Simulation summary

Task: estimate the optB88-vdW result for Al2W2Nb3Ti [I4mm] (remark: doubtful: it includes the strain energy of another functional's geometry).
Answer: energy relative to the composition-weighted average of Ti2WAl and Nb2WAl in their P4/mmm forms -18.37 meV/atom